At the r²SCAN level, CaMoFe (Pmmn) (remark: the magnetic order is undecided) shows a maximum local magnetic moment of 2.92 μ_B, a volume magnetization μ0M of 0.00 T, an abs((N_↑ − N_↓)/(N_↑ + N_↓)) at EF of 0.00 % and an energetic preference for ferromagnetism over the lowest-lying alternative ordering of -3 meV per magnetic atom.
At the r2SCAN+rVV10 level, LaMg2MnGaP4 (P3) shows a maximum local magnetic moment of 3.87 μ_B, a volume magnetization μ0M of 0.00 T and an energetic preference for ferromagnetism over the lowest-lying alternative ordering of -350 meV per magnetic atom.
At the r²SCAN level, NiPd9Sn2 (P-3m1) shows a maximum local magnetic moment of 1.26 μ_B, a volume magnetization μ0M of 0.11 T, an abs((N_↑ − N_↓)/(N_↑ + N_↓)) at EF of 14 % and an energetic preference for ferromagnetism over the lowest-lying alternative ordering of 4 meV per magnetic atom.
At the r²SCAN level, orthorhombic GaFe2Ce6 (Immm) shows a maximum local magnetic moment of 2.46 μ_B, a volume magnetization μ0M of 0.00 T and an abs((N_↑ − N_↓)/(N_↑ + N_↓)) at EF of 0.00 %.
At the r²SCAN level, monoclinic Ni3Ba3As4 (C2/m) (remark: the magnetic order is undecided) shows a maximum local magnetic moment of 0.06 μ_B, a volume magnetization μ0M of 0.01 T, an abs((N_↑ − N_↓)/(N_↑ + N_↓)) at EF of 6 % and an energetic preference for ferromagnetism over the lowest-lying alternative ordering of 0.0 meV per magnetic atom.
According to r2SCAN+U+rVV10, monoclinic SnZrNiO6 (P21/c) (remark: the magnetic order is undecided) has a maximum local magnetic moment of 1.59 μ_B, a volume magnetization μ0M of 0.11 T, an abs((N_↑ − N_↓)/(N_↑ + N_↓)) at EF of 100 % and an energetic preference for ferromagnetism over the lowest-lying alternative ordering of 0.0 meV per magnetic atom.
At the r2SCAN+U level, tetragonal Cr3O8 (P42/mcm) shows a maximum local magnetic moment of 1.37 μ_B, a volume magnetization μ0M of 0.00 T and an energetic preference for ferromagnetism over the lowest-lying alternative ordering of -17 meV per magnetic atom.
At the r2SCAN+U level, orthorhombic FeCuLa2O6 (Pmn21) shows a maximum local magnetic moment of 3.77 μ_B and a volume magnetization μ0M of 0.00 T.
At the r²SCAN level, Nb3Cr2In (Fd-3m) shows a maximum local magnetic moment of 2.09 μ_B, a volume magnetization μ0M of 0.25 T, an abs((N_↑ − N_↓)/(N_↑ + N_↓)) at EF of 12 % and an energetic preference for ferromagnetism over the lowest-lying alternative ordering of 5 meV per magnetic atom.
At the r²SCAN level, hexagonal Zn2CuO3 (P63/mmc) (remark: the magnetic order is undecided) shows a maximum local magnetic moment of 0.65 μ_B, a volume magnetization μ0M of 0.17 T, an abs((N_↑ − N_↓)/(N_↑ + N_↓)) at EF of 100 % and an energetic preference for ferromagnetism over the lowest-lying alternative ordering of 1 meV per magnetic atom.
According to r²SCAN, Fe6CoRh2 (I4/mmm) has a maximum local magnetic moment of 3.15 μ_B, a volume magnetization μ0M of 2.24 T, an abs((N_↑ − N_↓)/(N_↑ + N_↓)) at EF of 49 % and an energetic preference for ferromagnetism over the lowest-lying alternative ordering of 83 meV per magnetic atom.
At the r²SCAN level, CoNi2Ge2 (Pmma) shows a maximum local magnetic moment of 0.86 μ_B, a volume magnetization μ0M of 0.00 T, an abs((N_↑ − N_↓)/(N_↑ + N_↓)) at EF of 0.00 % and an energetic preference for ferromagnetism over the lowest-lying alternative ordering of -24.8 meV per magnetic atom.
At the PBEsol level, cubic Fe4NbZr (F-43m) (remark: the magnetic order is undecided) shows a maximum local magnetic moment of 1.53 μ_B, a volume magnetization μ0M of 0.77 T, an abs((N_↑ − N_↓)/(N_↑ + N_↓)) at EF of 36 % and an energetic preference for ferromagnetism over the lowest-lying alternative ordering of 3 meV per magnetic atom.
At the r²SCAN level, monoclinic Fe4Ge3 (P21/m) shows a maximum local magnetic moment of 2.57 μ_B, a volume magnetization μ0M of 0.00 T, an abs((N_↑ − N_↓)/(N_↑ + N_↓)) at EF of 0.00 % and an energetic preference for ferromagnetism over the lowest-lying alternative ordering of -9 meV per magnetic atom.
According to r²SCAN, monoclinic TiGeRuO6 (P21/c) has a maximum local magnetic moment of 0.89 μ_B, a volume magnetization μ0M of 0.00 T and an energetic preference for ferromagnetism over the lowest-lying alternative ordering of -63 meV per magnetic atom.
At the r2SCAN+rVV10 level, monoclinic MnGeSi2N5 (P21/m) shows a maximum local magnetic moment of 3.14 μ_B, a volume magnetization μ0M of 0.00 T and an energetic preference for ferromagnetism over the lowest-lying alternative ordering of -137 meV per magnetic atom.
At the r²SCAN level, monoclinic RuMgY2O6 (P21/m) (remark: the magnetic order is undecided) shows a maximum local magnetic moment of 1.17 μ_B, a volume magnetization μ0M of 0.00 T and an energetic preference for ferromagnetism over the lowest-lying alternative ordering of -0.5 meV per magnetic atom.
At the r²SCAN level, orthorhombic In3Ti4B2 (Cmmm) (remark: the magnetic order is undecided) shows a maximum local magnetic moment of 0.51 μ_B, a volume magnetization μ0M of 0.00 T, an abs((N_↑ − N_↓)/(N_↑ + N_↓)) at EF of 0.00 % and an energetic preference for ferromagnetism over the lowest-lying alternative ordering of -3 meV per magnetic atom.
At the r²SCAN level, orthorhombic FeCsSe2 (Immm) shows a maximum local magnetic moment of 3.36 μ_B, a volume magnetization μ0M of 0.00 T and an energetic preference for ferromagnetism over the lowest-lying alternative ordering of -532 meV per magnetic atom.
At the r²SCAN level, trigonal HfYbDy (P312) (remark: 4f moments left out; the magnetic order is undecided) shows a maximum local magnetic moment of 0.18 μ_B, a volume magnetization μ0M of 0.00 T, an abs((N_↑ − N_↓)/(N_↑ + N_↓)) at EF of 0.00 % and an energetic preference for ferromagnetism over the lowest-lying alternative ordering of -2 meV per magnetic atom.
According to r2SCAN+U, Cu2MnTiO6 (Ibca) has a maximum local magnetic moment of 2.68 μ_B, a volume magnetization μ0M of 0.00 T and an energetic preference for ferromagnetism over the lowest-lying alternative ordering of -44 meV per magnetic atom.
At the r²SCAN level, hexagonal Cu2Co3Y (P6/mmm) shows a maximum local magnetic moment of 1.74 μ_B, a volume magnetization μ0M of 0.00 T, an abs((N_↑ − N_↓)/(N_↑ + N_↓)) at EF of 0.00 % and an energetic preference for ferromagnetism over the lowest-lying alternative ordering of -10 meV per magnetic atom.
At the r2SCAN+U level, monoclinic MnCaO2 (C2/c) shows a maximum local magnetic moment of 4.25 μ_B, a volume magnetization μ0M of 0.00 T and an energetic preference for ferromagnetism over the lowest-lying alternative ordering of -22.4 meV per magnetic atom.
At the r2SCAN+U level, hexagonal MnSrGeO5 (P63/mmc) shows a maximum local magnetic moment of 2.50 μ_B, a volume magnetization μ0M of 0.00 T and an energetic preference for ferromagnetism over the lowest-lying alternative ordering of -76 meV per magnetic atom.